First-principles data

Q: What does r2SCAN molecular dynamics give for the recoil ejection of SiCl from the surface of H-terminated Si0.5Ge0.5(100)-(2×1), one H per dimer atom, with Cl replacing H at 3.3 nm⁻² (9.558 eV outward normal kick, whole SiCl moiety, anchored by 2 Si-Si and 1 Si-Ge back-bonds, Si 2.00 Å below the highest atom, 1.22 nm² cell, 0 K, 1 trajectory)?
A: The SiCl restoring force (t = 9.69 fs) is 3.33 eV/Å, the SiCl restoring force (t = 20.1 fs) is 4.44 eV/Å, the SiCl restoring force (t = 33.47 fs) is 3.24 eV/Å, the SiCl restoring force (t = 48.68 fs) is 1.84 eV/Å, the SiCl restoring force (t = 64.08 fs) is 1.56 eV/Å and the SiCl restoring force (t = 86.08 fs) is 1.01 eV/Å.